First-principles data

- zinc-blende ZnSe, Se-site Cl (ClSe), in the q = +1 charge state: r2SCAN meta-GGA mean Bader charge per atom for 4 Zn atoms lying 2.6 Å from the defect center 0.84 e, mean Bader charge per atom for 11 Se atoms lying 4.0 Å from the defect center -0.79 e
- cubic zirconium carbide (ZrC) (Fm-3m), Zn diffusing by the vacancy mechanism, C-site substitutional–vacancy pair, vacancy also on the C site: r2SCAN meta-GGA QB(Zn, TS) from Bader charge analysis -0.61 e, Zn magnetic moment at the saddle point 0.01 Bohr magnetons, defect relaxation volume in the saddle-point configuration 19.6 Å3, nearest zinc-carbon distance at the transition state 2.03 angstrom, nearest zinc-zirconium distance at the transition state 2.53 angstrom
- adsorbate-free wurtzite-type ZnO(10-10), surface Zn atom (bonded to 3 O, and to N of the adsorbate; 0.3 Å above the adsorbate-free surface's top heavy atom) beside the adsorbed product of the step SiH2(NEt2)2 → SiH2(NEt2)* + NEt2*, surface concentration Γ = 0.75 nm⁻²: r²SCAN on r²SCAN+rVV10 geometries (remark: the product may have lower forms) ground-state Bader charge of Zn 1.23 e, Bader atomic charge q(Zn) in the core-hole final state, hole charge counted 1.73 e
- cuprite cuprous oxide, N-Zn pair (NO–ZnCu), charge 0, atom: Zn with 1 N at 1.83 Å and 1 O at 1.86 Å, part of the defect: r2SCAN meta-GGA ground-state Bader charge of Zn 0.92 e